Simulation summary

crystal, symmetry, case, experiment, functional, remark, effective mass of electrons [m0]
cubic Mg6 O8 Sn1, Fm-3m, "(001) biaxial strain, ε = +1.5%", -, MS0, -, 0.35
orthorhombic magnesium silicon nitride, Pna2_1, "ε = +1.6% along [001], all other strain components zero", -, mBJ, -, 0.39
monoclinic C6 Cl2 N2 S4, P2_1/c, at a pressure of 4 GPa, -, GAM, -, 1.07
rhombohedral B2 Bi1 K1 O6, R-3, -, -, SCAN, -, 1.04
triclinic C4H12F4O2S2Pb2, P-1, at a pressure of 4.5 GPa, -, r2SCAN+rVV10, -, 1.56
NaHS, Cmme, -, -, rev-vdW-DF2, doubtful: it relaxed to a cell whose proportions differ from the given one's by over 8%, 0.40
orthorhombic B1 Cl4 Na1, Cmcm, -, -, PBEsol, -, 0.45
rock-salt baria, Fm-3m, -, "BaO (phase not stated): electron mass 0.59 m_e (600 K, Hall mobility)", PBEsol, -, 0.49
orthorhombic Ba1 P2 Sr1 Zn1, Cmc2_1, -, -, r2SCAN, -, 0.35
rhombohedral O6 Pd1 Sb2 Sr1, R3, -, -, HSE06, -, 1.10
trigonal S7 Sn1 Y4, P-3m1, -, -, vdW-DF-cx, -, 0.43
Ca2OPo, P4/nmm, -, -, mBJ, -, 0.39
C6H8N8O8, C2/m, at 4.5 GPa, -, r2SCAN+D3(BJ), -, 1.30
tetragonal Cd1 N2 Si1, I-42d, "(001) biaxial strain, ε = +1.2%", -, PBEsol, -, 0.30
trigonal Ba1 I1 Lu1 O6, P312, -, -, r2SCAN, -, 0.58
triclinic C10H6F6N2O2, P-1, -, -, r2SCAN+D3(BJ), doubtful, 2.41
monoclinic C2 Hg1 N2 Te2, C2/m, -, -, r2SCAN+D3(BJ), -, 0.56
cubic double perovskite barium yttrium niobate, -, "+2.4% (001) biaxial strain, out-of-plane dimension fixed", -, r2SCAN, doubtful, 0.76
rhombohedral Al4 As3 Ga1 P2, R3m, shear strain of +3.6% between the [11-20] and [0001] directions, -, r2SCAN, -, 0.35
orthorhombic Ga1 In1 N5 Sc3, Imm2, "(001) biaxial strain, ε = -4.5%", -, PBEsol, -, 0.27
monoclinic C2 N4 O4 S3, C2/c, "(001) biaxial strain, ε = -3%", -, LDA, -, 2.98
trigonal Cd2 Hg1 Mg3 Se6, P3m1, -, -, TASK, -, 0.22
tetragonal Ca1 Mg1 P4 Pb2, I-4, -, -, LDA, -, 0.10
monoclinic C12 Cl8 N4 S2, C2/m, -, -, HSE06+D3(BJ), -, 2.97